crystal & space group & case & experimental value & functional & remark & result \\
\hline
Ta4Al2CN & P-3m1, No. 164 & S_N, 1 in every 4 substituted & - & r2SCAN meta-GGA & - & lattice constant a 3.048 Å; lattice constant c 14.29 Å; mean distance from the doped site to its 6 nearest neighbours 2.362 Å; change in volume per atom 2.718 % \\
FeCo5Ni12 & Cmmm & (010) surface, 10.5 Å film & - & r2SCAN+rVV10 & - & work function 4.58 eV \\
Mg2Sc6O & Fm-3m, No. 225 & Ni_Mg, 1 in every 8 substituted & - & r2SCAN-L & doubtful: it includes the strain energy of another functional's geometry & substitution energy 0.09 eV \\
Sc2ZnAl3 & R-3m, No. 166 & - & - & BEEF-vdW & - & density of states within about 0.4 eV of the Fermi level 0.696 states/eV per atom \\
Co2NiPtB4 & Cm & - & - & r2SCAN meta-GGA & - & volume 8.5 Å³/atom \\
zircon-type LuVO4 & - & - & band gap 3.8 eV (single crystal) & r2SCANh+SOC & - & calculated widest gap near the Fermi level 4.292 eV; calculated gap between filled and empty levels 4.292 eV \\
TmPt3 (111) surface & Pm-3m, No. 221 & 4.7 Å thin film & - & r2SCAN meta-GGA & doubtful & density of states within about 0.2 eV of the Fermi level 2.311 states/eV per atom \\
Pd5SnSe2 & I4/mmm, No. 139 & 2D sheet, 1L & - & r2SCAN+D3(BJ) & - & formation energy -0.34 eV/atom \\
B1 ScSe (110) surface & - & 21.0 Å thin film & - & r2SCAN meta-GGA & - & mean distance to the nearest neighbour 2.688 Å; distance between the film's outermost nuclei 19.56 Å; shortest distance between two atoms 2.569 Å \\
Fe2Pd7 & Fmmm, No. 69 & - & - & optPBE-vdW & - & magnetic moment 0.96 μB/atom \\
TiAuAl & F-43m, No. 216 & - & - & PBEsol+DMFT & - & largest lasting moment of a d shell in the paramagnet 0.055 μB; largest instantaneous moment of a d shell 1.638 μB \\
V5RhSi2 & P-4m2 & neutral V vacancy (site 1 of 2), 32-atom cell, from the pure elements & - & TM & doubtful: it includes the strain energy of another functional's geometry & formation energy 2.65 eV \\
BaMg2FeH8 & P-3m1, No. 164 & Ga_Mg, 1 in every 6 substituted & - & r2SCAN meta-GGA & doubtful & net spin moment of the cell 0.157 μB; largest spin moment on one atom 0.029 μB \\
YNi4GaAl2 (10-10) surface & R-3m, No. 166 & 5.8 Å thin film & - & HSE06 hybrid DFT & - & work function 3.93 eV \\
Ti3ZnAl2 & P4/mmm & - & - & r2SCAN meta-GGA & - & volume 15.7 Å³/atom \\
Pd2NiPt3Si4 & Amm2, No. 38 & - & - & r2SCAN meta-GGA & - & transverse speed of sound in a polycrystal 1.923 km/s; elastic Debye temperature 270.1 K \\
Mg2CdO3 & Cc, No. 9 & V_O⁰ (site 1 of 3), 36-atom cell, chemical potentials of the pure elements & - & MS1 & doubtful: it includes the strain energy of another functional's geometry & formation energy 3.73 eV \\
Hf3TiS4Se4 & Pm & sheet, 1 layer & - & r2SCAN+rVV10 & doubtful: it includes the strain energy of another functional's geometry & formation energy -1.57 eV/atom \\
fluorite PuO2 & - & - & - & r2SCAN meta-GGA & - & largest spin moment on one atom 3.745 μB \\
AgInP2Se6 & P-31c, No. 163 & 2D sheet, 1L & - & r2SCAN+D3(BJ) & - & formation energy -0.25 eV/atom \\
TiPt2S2Se4 & P-3m1, No. 164 & V_Se⁰ (site 2 of 2), 36-site supercell & - & optB88-vdW & - & density of states within about 0.4 eV of the Fermi level 0.406 states/eV per atom \\
La3Zn2Ga & Cmmm & neutral La-on-Zn antisite, 24-atom cell & - & DFT (PBEsol) & - & density of states within about 0.4 eV of the Fermi level 0.934 states/eV per atom \\
FePt2Ni & P4/mmm & Sn substituting for Ni, 1 in 8 & - & DFT (PBEsol) & - & substitution energy -0.05 eV \\
Sr2CoPtO6 (100) surface & I4/m, No. 87 & 5.2 Å thin film & - & r2SCAN meta-GGA & doubtful & work function 5.50 eV \\
NpFe2Ge2 & I4/mmm, No. 139 & - & - & r2SCAN+SOC & - & calculated band gap 0.00 eV \\
Ba4AgGe (001) surface & C2/c, No. 15 & 6.2 Å thin film & - & MGGAC & - & electron affinity 2.49 eV \\
Zr6Ti12O & R-3m, No. 166 & H_i⁰, 38-site supercell & - & HSE06 hybrid DFT & - & density of states within about 0.4 eV of the Fermi level 0.686 states/eV per atom \\
WIr2Al & - & (110)-oriented slab, about 10 Å thick, with nickel in place of the outermost aluminum & - & r2SCAN meta-GGA & - & work function 5.02 eV \\
Sn5S8Se2 & C2/m, No. 12 & 2D sheet, number of layers: 2 & - & r2SCAN+D3(BJ)-ATM & doubtful & electron effective mass 0.40 m_e \\
Cd2Hg2SeTe3 & Pmm2, No. 25 & Br_Te (site 1 of 2), 1 in every 12 substituted & - & r2SCAN meta-GGA & doubtful & substitution energy -0.22 eV \\
Mg2ScZn (110) surface & P4mm, No. 99 & 4.4 Å thin film & - & vdW-DF & - & work function 2.71 eV \\
K2CdCl4 & C2/m, No. 12 & - & - & r2SCAN meta-GGA & - & lattice constant a 12.94 Å; lattice constant b 4.031 Å; lattice constant c 8.283 Å \\